First-principles data

* Ag2AmBr8 (space group C2/m, no. 12): r²SCAN+rVV10 nearest-neighbour Br–Br distance 2.36 Å, nearest-neighbour bond length d(Ag–Br) 2.59 Å, nearest-neighbour bond length d(Am–Br) 2.76 Å
* Tl3PmAc2Se6 (space group C2/m, no. 12): r²SCAN+rVV10 nearest-neighbour bond length d(Pm–Se) 2.96 Å, nearest-neighbour bond length d(Ac–Se) 3.10 Å, nearest-neighbour bond length d(Tl–Se) 3.30 Å
* Sr3Au9In2 (space group Immm, no. 71): r2SCAN nearest-neighbour Au–Au distance 2.72 Å, nearest-neighbour bond length d(Au–In) 2.81 Å, nearest-neighbour bond length d(Sr–Au) 3.25 Å
* YPdPtIn (space group P-3m1, no. 164): r2SCAN nearest-neighbour bond length d(Pd–In) 2.74 Å, nearest-neighbour bond length d(Pt–In) 2.76 Å, nearest-neighbour bond length d(Y–Pt) 2.96 Å
* NdCoSi3 (space group I4mm, no. 107): r2SCAN nearest-neighbour bond length d(Co–Si) 2.25 Å, nearest-neighbour bond length d(Nd–Si) 3.00 Å
* C12H12AgN5O5S (space group P-1, no. 2): r²SCAN+rVV10 nearest-neighbour bond length d(O–H) 0.96 Å, nearest-neighbour bond length d(C–H) 1.08 Å, nearest-neighbour bond length d(O–N) 1.24 Å, nearest-neighbour bond length d(C–N) 1.31 Å, nearest-neighbour bond length d(C–S) 1.72 Å, nearest-neighbour bond length d(Ag–N) 2.23 Å
* CaLa2ZnN (space group P4/mmm, no. 123): r²SCAN+rVV10 nearest-neighbour bond length d(Ca–N) 2.41 Å, nearest-neighbour bond length d(La–N) 2.54 Å, nearest-neighbour bond length d(La–Zn) 3.50 Å
* BaSr2AsN (space group P4/mmm): r²SCAN+rVV10 nearest-neighbour bond length d(Sr–N) 2.55 Å, nearest-neighbour bond length d(Ba–N) 2.67 Å, nearest-neighbour bond length d(Ba–As) 3.61 Å
* Ba2Mn(BO3)2 (space group C2/m, no. 12): r²SCAN+U nearest-neighbour bond length d(B–O) 1.38 Å, nearest-neighbour bond length d(Mn–O) 2.18 Å, nearest-neighbour bond length d(Ba–O) 2.74 Å
* RbLaMgCl6 (space group P-31c): r²SCAN+rVV10 nearest-neighbour bond length d(Mg–Cl) 2.52 Å, nearest-neighbour bond length d(La–Cl) 2.79 Å, nearest-neighbour bond length d(Rb–Cl) 3.23 Å
* Mg2Ag5In (space group Pbam): r2SCAN nearest-neighbour bond length d(Mg–Ag) 2.83 Å, nearest-neighbour Ag–Ag distance 2.90 Å, nearest-neighbour bond length d(Ag–In) 2.90 Å
* Sc2CBi (space group P63/mmc, no. 194): r2SCAN nearest-neighbour bond length d(Sc–C) 2.32 Å, nearest-neighbour bond length d(Sc–Bi) 3.17 Å
* Y5Rh2O12 (space group C2/m, no. 12): r2SCAN nearest-neighbour bond length d(Rh–O) 1.93 Å, nearest-neighbour bond length d(Y–O) 2.29 Å
* TaAl3 (space group I4/mmm, no. 139): r2SCAN nearest-neighbour Al–Al distance 2.74 Å, nearest-neighbour bond length d(Ta–Al) 2.74 Å
* BaZnNpO5 (space group C2/c, no. 15): r2SCAN nearest-neighbour bond length d(Zn–O) 1.96 Å, nearest-neighbour bond length d(Np–O) 2.03 Å, nearest-neighbour bond length d(Ba–O) 2.61 Å
* C20H14S2 (space group P-1, no. 2): r²SCAN+rVV10 nearest-neighbour bond length d(C–H) 1.08 Å, nearest-neighbour C–C distance 1.38 Å, nearest-neighbour bond length d(C–S) 1.64 Å